Compound	Symmetry	Case	Functional	top of the occupied 4f states (r2SCAN+U) [eV]	r2SCAN+U energy of the lowest unoccupied 4f state [eV]
Dy₃CdO₂B₂H₈Br₄F	No. 143	U: 5, valence: 3	r2SCAN+U, with Dy³⁺ and U = 5 eV	-2.2	3.2
MgGdBO₄	No. 62	U: 5, valence: 3	r2SCAN+U, with Gd³⁺ and U = 5 eV	-5.0	6.7